DFT results

PtTe (R$\bar{3}$m, no. 166) by r²SCAN+D4 => E$_f$ -0.3 eV per atom
HfTiTe (P4/nmm, no. 129) by r²SCAN+D4 => E$_f$ -0.6 eV per atom
Ge$_2$SeS (R3m, no. 160) by r²SCAN+rVV10 => E$_f$ -0.2 eV per atom
Rb$_2$Sn$_2$O$_3$ (P4$_2$/nnm, no. 134) by r2SCAN => E$_f$ -1.6 eV per atom
PbSnS$_2$ (P2$_1$/m, no. 11) by r²SCAN+rVV10 => E$_f$ -0.6 eV per atom
lanthanum scandium oxide (LaScO$_3$) (R3c, no. 161) by PBE0 => E$_f$ -3.7 eV per atom
Y$_3$GeS$_2$ (Immm, no. 71) by r2SCAN => E$_f$ -1.9 eV per atom
Rb$_2$Sn$_5$As$_6$ (I$\bar{4}$3m, no. 217) by r²SCAN+rVV10 => E$_f$ -0.1 eV per atom
Ir$_4$ZnAl$_3$ (Im$\bar{3}$m, no. 229) by r2SCAN => E$_f$ -0.9 eV per atom
La3Ga2Al3O12 (I41/acd) by r2SCAN => E$_f$ -3.2 eV per atom
CoCuAl3 (P3m1) by r2SCAN => E$_f$ -0.4 eV per atom
TiV2 (P-3m1) by r²SCAN+rVV10 => E$_f$ 0.0 eV per atom
Rb$_3$ReO$_5$ (P$\bar{4}$2$_1$m, no. 113) by r²SCAN0 => E$_f$ -1.9 eV per atom
Sr$_2$YN$_2$ (Pmmn, no. 59) by r2SCAN => E$_f$ -1.1 eV per atom
Cs$_2$LuGaO$_4$ (P1, no. 1) by r²SCANh => E$_f$ -2.4 eV per atom
beryllium polonide (BePo) (P6$_3$mc, no. 186) by r2SCAN => E$_f$ -0.1 eV per atom
Hf$_2$TiB$_4$N (R$\bar{3}$m, no. 166) by r2SCAN => E$_f$ -1.3 eV per atom
GaTi$_3$N$_2$ (P6$_3$/mmc, no. 194) by r2SCAN => E$_f$ -1.5 eV per atom
aluminium antimonide (AlSb) (P$\bar{4}$2$_1$m, no. 113) by r²SCAN+rVV10 => E$_f$ -0.1 eV per atom; vs experiment: AlSb (zincblende, F-43m): formation enthalpy = -50.2 kJ/mol (300 K)
Zn$_2$BeTe$_3$ (Imm2, no. 44) by HSE06 => E$_f$ -0.6 eV per atom
MgHgAu$_4$O$_8$ (P2/c, no. 13) by r2SCAN => E$_f$ -0.6 eV per atom
K2MgHgCdTe4 (I222) by r²SCAN+rVV10 => E$_f$ -0.8 eV per atom
CaGe5(P2Se6)3 (P1) by r²SCAN+rVV10 => E$_f$ -0.3 eV per atom
BaN$_4$ (P4$_2$/mnm, no. 136) by r2SCAN => E$_f$ -0.3 eV per atom
SrNiGa$_6$ (P4/mmm, no. 123) by r2SCAN => E$_f$ -0.4 eV per atom
CdSi$_7$As$_2$ (I$\bar{4}$m2, no. 119) by r²SCAN+rVV10 => E$_f$ 0.0 eV per atom
Ge$_3$SiO$_8$ (P3$_2$, no. 145) by r2SCAN => E$_f$ -2.1 eV per atom
boron fluoride oxide (BOF) (Pbca, no. 61) by r2SCAN => E$_f$ -2.8 eV per atom; vs experiment: B3O3F3 (phase not stated): formation enthalpy = -2454 kJ/mol (298.15 K, solution calorimetry)
MgBeSiO$_4$ (R3, no. 146) by r2SCAN => E$_f$ -3.0 eV per atom
HfTiS$_6$ (Pm, no. 6) by HSE06+D3 => E$_f$ -1.3 eV per atom
ZnAlAsS (R3m, no. 160) by HSE06 => E$_f$ -0.8 eV per atom
Li$_2$LaScCd$_2$Sb$_4$ (P$\bar{3}$m1, no. 164) by PBEsol => E$_f$ -0.6 eV per atom